Simulation summary

1. 1T-tantalum(IV) sulfide, substitutional selenium impurity at the tantalum site, sublattice concentration 1/9: vdW-DF3-opt1 substitution energy E_sub 4.15 eV
2. Ca₂MnI₆, substitutional copper impurity at the manganese site in a sheet, sublattice concentration 1/4: DFT (r2SCAN) total spin moment m_s of the cell 16 μB, maximum site-projected spin moment 4.665 μB